Computed values

crystal; case; functional; remark; result
AlH(CH3) adsorbed on Al/Cu-terminated η2-CuAl(001) (axes b < c < a); -; optB88-vdW//rev-vdW-DF2; the same calculation in rev-vdW-DF2 missed its lab check; formation energy (against Al(s) and CH4(g)) -0.44 eV
interstitial O near the interface of SiO2 on 4H-SiC(1-100); 0.1 Å into the amorphous SiO2 from interface 2, bonded to 3 Si at charge +2, bonded to 2 Si at charge -2, Fermi level at the VBM of 4H-SiC, against O2 molecules; DFT (r2SCAN); "one site in one model; includes a wider rearrangement of the stack; the defect moves or rebonds away from this site; not checked against measurements"; formation energy (charge +1) -2.32 eV
Hf on Si's site near the interface of Hf0.5Zr0.5O2/SiO2 on Si(001); 2.5 Å into the amorphous SiO2 from interface 2, the first interface of SiO2 with Hf0.5Zr0.5O2, at a site bonded to 4 O, Fermi level at the VBM of Si, against hcp Hf and Si; hybrid DFT (HSE06); "one site in one model; not converged with the cell's size; a hybrid's energy for a metal is a doubtful reference; not checked against measurements"; formation energy (charge 0) -0.82 eV
an O vacancy near the interface of amorphous ZrO2 on amorphous SiO2; 4.0 Å into the amorphous ZrO2 from interface 2, at a site bonded to 3 Zr, Fermi level at the VBM of amorphous ZrO2, against O2 molecules; HISS; "one site in one model; not checked against measurements"; "formation energy (charge +1) 2.28 eV; formation energy (charge 0) 6.40 eV; formation energy (charge -1) 11.84 eV"
AlI4 adsorbate on Al/Cu-terminated θ-phase CuAl2(101); -; r²SCAN+rVV10//rev-vdW-DF2; the same calculation in rev-vdW-DF2 missed its lab check; formation energy (against Al(s), HI(g) and H2(g)) -5.70 eV
cyclo[CCH2CH2CHCHCH2CH2CH] adsorbed on the Ir(111) surface bearing 3.7 N per nm²; periodic surface cell of 1.61 square nanometres; r²SCAN+rVV10//rev-vdW-DF2; the same calculation in rev-vdW-DF2 missed its lab check on clean surfaces; formation energy (against CH4(g) and H2(g)) 7.16 eV
Al(CH3CH(CH2)CH3)Cl adsorbed on Al-terminated Ni2Al3(10-11); -; r²SCAN+rVV10//rev-vdW-DF2; the same calculation in rev-vdW-DF2 missed its lab check; formation energy (against Al(s), CH4(g), HCl(g) and H2(g)) 0.33 eV
I-covered (3.3 atoms/nm²), Al/Co-terminated CoAl(110) surface with one C adatom added; periodic surface cell of 0.91 square nanometres; optB88-vdW//rev-vdW-DF2; the same calculation in rev-vdW-DF2 missed its lab check on clean surfaces; "formation energy (against CH4(g) and H2(g)) 1.62 eV; change in adsorption energy from the clean surface (positive if weaker) 0.10 eV"
H atom adsorbed on Rh(111) precovered with 2.5 methylcyclopentadienyl (MeCp) groups per nm²; periodic surface cell of 1.57 square nanometres; r²SCAN+rVV10//rev-vdW-DF2; "the same calculation in rev-vdW-DF2 missed its lab check on clean surfaces; the slab's lower magnetic state isn't used"; formation energy (against H2(g)) -0.52 eV
interstitial H near the interface of amorphous Al2O3 on amorphous SiO2; 2.6 Å into the amorphous Al2O3 from interface 1, bonded to 1 O at charge +1, bonded to 2 Al at charge -1, Fermi level at the VBM of amorphous Al2O3, against H2 molecules; DFT (r2SCAN); "one site in one model; not checked against measurements"; formation energy (charge +1) -2.29 eV
interstitial O near the interface of SiO2 on the polar faces of Al0.25Ga0.75N; 0.5 Å into the amorphous SiO2 from interface 2, the N face, (000-1), of Al0.25Ga0.75N against SiO2, bonded to 1 Ga + 1 Si at charge +2, bonded to 1 Ga + 1 Si at charge -2, Fermi level at the VBM of Al0.25Ga0.75N, against O2 molecules; DFT (r2SCAN); "one site in one model; the defect moves or rebonds away from this site; not checked against measurements"; "formation energy (charge +1) -0.52 eV; formation energy (charge 0) -0.08 eV"
interstitial F in amorphous In-Ga-Zn oxide (In:Ga:Zn = 3:2:1); at a site where it rests at charge -1 as a fluoride ion, with F bonded to Zn at 2.06 Å, Zn at 2.16 Å, In at 2.58 Å, Fermi level at the conduction band minimum, against ½F2; DD-PBE0; "a learned potential made the glass; not checked against measurements; one site in one model; includes a lasting rearrangement of the glass"; formation energy (charge -1) -3.75 eV
adsorbed RuH(PF3)2 on the mixed Ru/Si-terminated (110) surface of CsCl-type RuSi with a precoverage of 12.3 Si atoms per nm²; periodic surface cell of 0.97 square nanometres; r²SCAN+rVV10//rev-vdW-DF2; "the same calculation in rev-vdW-DF2 missed its lab check on clean surfaces; the surface itself rearranges"; "formation energy (against Ru(s), HF(g), PH3(g) and H2(g)) -6.38 eV; change in adsorption energy from the clean surface (positive if weaker) -0.61 eV"
Ga vacancy near the GaN(1-100)/SiO2 interface; 1.5 Å into the GaN from interface 2, at a site bonded to 4 N, Fermi level at the VBM of GaN, against α-Ga; HISS; "one site in one model; the defect moves or rebonds away from this site; a hybrid's energy for a metal is a doubtful reference; not checked against measurements"; "formation energy (charge +4) 4.92 eV; formation energy (charge +3) 4.84 eV; formation energy (charge +2) 6.06 eV; formation energy (charge +1) 7.12 eV"
near-interface hydrogen interstitial in HfO2/SiO2/strained Si0.75Ge0.25(001) (lattice-matched in plane to Si); 0.3 Å into the amorphous SiO2 from interface 4, the lower (001) face of Si0.75Ge0.25 against SiO2, bonded to 1 O at charge +1, bonded to 1 Si at charge -1, Fermi level at the VBM of Si0.75Ge0.25, against H2 molecules; DFT (r2SCAN); "one site in one model; its rebonding leaves an atom further out short of a bond; not checked against measurements"; formation energy (charge 0) 1.09 eV
Hf on Ga's site near the interface of amorphous HfO2 on amorphous InGaZnO4; 1.1 Å into the amorphous InGaZnO4 from interface 1, at a site bonded to 5 O, Fermi level at the VBM of amorphous InGaZnO4, against hcp Hf and α-Ga; hybrid DFT (HSE06); "one site in one model; a hybrid's energy for a metal is a doubtful reference; not checked against measurements"; formation energy (charge +1) -7.22 eV
H interstitial near where Al2O3 meets the (0001) face of Al0.25Ga0.75N; depth 4.6 Å in a-Al2O3 from interface 2 (N-face Al0.25Ga0.75N (000-1) against Al2O3), coordinated by 1 O at q = +1, by 1 Al at q = -1, EF = E_VBM(Al0.25Ga0.75N), H2-molecule reference; DFT (r2SCAN); "one site in one model; not checked against measurements"; "formation energy (charge 0) 2.33 eV; formation energy (charge -1) 3.25 eV"
CHCHCCHCH2CHC_ads on platinum (111); -; rev-vdW-DF2; this method missed its lab check; formation energy (against CH4(g) and H2(g)) 6.26 eV
Al(N(CH3)2)(EtCp) adsorbed on Al-terminated NiAl(100); -; RPBE//rev-vdW-DF2; "the same calculation in rev-vdW-DF2 missed its lab check; an adsorbate's ring lies on the surface, and has nearly left its metal"; formation energy (against Al(s), CH4(g), NH3(g) and H2(g)) 9.00 eV
CH2OH adsorbed on Mo(321) precovered with 10.8 F per nm²; 1.11 nm² cell; r²SCAN+rVV10//rev-vdW-DF2; the same calculation in rev-vdW-DF2 missed its lab check on clean surfaces; "formation energy (against CH4(g), H2O(g) and H2(g)) 1.49 eV; change in adsorption energy from the clean surface (positive if weaker) 1.25 eV"
Ru(dmbd) adsorbed on Al/Ru-terminated RuAl(110); dmbd: 2,3-dimethylbutadiene; r²SCAN+rVV10//rev-vdW-DF2; "the same calculation in rev-vdW-DF2 missed its lab check; the slab's lower magnetic state isn't used"; formation energy (against Ru(s), CH4(g) and H2(g)) 5.41 eV
N on O's site in amorphous InGaZnO4 (cooled at 270 K/ps); at an O site originally bonded to Ga at 1.87 Å, Ga at 1.92 Å, In at 2.18 Å, Zn at 2.22 Å, Fermi level at the conduction band minimum, against ½N2 and ½O2; DD-PBE0; "a learned potential made the glass; not checked against measurements, and a related check on crystals missed; one site in one model; may include the glass's own relaxation"; formation energy (charge +1) 5.49 eV
a Si vacancy near the interface of pseudomorphic Ge on Si(001); 2.1 Å into the Si from interface 1, at a site bonded to 4 Si, Fermi level at the VBM of Ge, against Si; hybrid DFT (HSE06); "one site in one model; a nearby site is lower; not checked against measurements"; formation energy (charge -2) 3.40 eV
interstitial H in non-crystalline In-Ge oxide of metal ratio In:Ge = 5:1; site average, EF at the conduction-band edge, referenced to ½H2; HISS; "a learned potential made the glass; not checked against measurements; some of its traps are shallow in r2SCAN, and may ionise in a larger cell"; formation energy (charge -1) 0.45 eV